* amorphous InGaZnO4 (cooled at 3 K/ps), Ga atom (bonded to 4 O at 1.84 to 1.91 Å), defect-free, quenched sample 8: r²SCAN (remark: such values missed their lab check; a learned potential made the glass) quadrupole coupling C_Q of ⁷¹Ga -20.6 MHz, field-gradient asymmetry η 0.38